Calculations on GaLaNPd [P4/nmm, tetragonal] with BEEF-vdW yield a V/N of 18.2 A^3/atom. Calculations on RhAuCd2In2 [P4mm] (3 + 3 superlattice) with PBEsol yield a V/N of 21.7 A^3/atom. With r2SCAN, we obtain for GeNiV [P6̄m2, hexagonal] a V/N of 12.7 A^3/atom. With SevenNet-l3i5 (machine-learned potential), we obtain for scheelite-type BaWO4 [I41/a] a V/N of 17.7 A^3/atom. Calculations on CIn₂NSc₆ [P4/mmm, tetragonal] (1 + 1 superlattice) with PBEsol yield a V/N of 17.8 A^3/atom. Calculations on FeCoRuGe [F-43m] (1 + 1 superlattice) with r2SCAN yield a V/N of 12.5 A^3/atom. Calculations on CaP₂Rb₂Sr [P4̄m2, tetragonal] with r2SCAN yield a V/N of 35.2 A^3/atom. With LDA, we obtain for MnSeS [P3m1] (1 + 1 superlattice) a V/N of 16.4 A^3/atom.